DFT results

Within r²SCAN, GeIr2O6 (#13) is found to have a formation energy of -0.91 eV per atom.

Cu2SeO6 (#2) was studied in r²SCAN+U, where its formation energy equals -0.68 eV per atom.

Within r²SCAN, YPt4In (#216) is found to have a formation energy of -0.87 eV per atom.

Sr2LaMn2FeO9 (#165) was studied in r²SCAN+U, where its formation energy equals -2.67 eV per atom.